## an isolated pair of neutral Sb and Hf atoms, lowest electronic state found, head-on collision, by centre-of-mass energy
scalar-relativistic MP2 results
remark: not checked against measurements; lacks spin-orbit coupling, which matters here
r_min(E = 1 eV): 2.021 Å
r_min(E = 3 eV): 1.939 Å
r_min(E = 10 eV): 1.769 Å
r_min(E = 30 eV): 1.535 Å
r_min(E = 100 eV): 1.245 Å

## isolated Be⁰–Zr⁰ atom pair, head-on impact, CM-frame energies, lowest electronic state obtained
scalar-relativistic MP2 results
remark: not checked against measurements
r_min(E = 1 eV): 1.810 Å
r_min(E = 3 eV): 1.574 Å
r_min(E = 10 eV): 1.270 Å
r_min(E = 30 eV): 1.028 Å
r_min(E = 100 eV): 0.769 Å
r_min(E = 300 eV): 0.543 Å